Calculated properties

transition-state theory on optB88-vdW//r2SCAN+rVV10 gives the reaction Ru(chd)(CO)3 → Ru(chd)(CO)2* + CO (Ru(chd)(CO)3 = tricarbonyl(1,3-cyclohexadiene)ruthenium) at a full inhibitor layer of butylphosphonic acid (bound by BuPO3H2 + OH* → PC4H10O3* + H2O; 3.4 per nm²) on a-SiO2 (4.1 OH/nm²) (lateral cell area 1.45 nm², under 10 Pa of gas) (remark: not checked against measurements; from a constrained structure, not a true saddle; one patch of a glass that a learned potential made; the slab has a lower form; with estimated vibrations) a log10 of the first-order rate constant for reaction of the adsorbed species, in s⁻¹, at 250 °C of -24.9.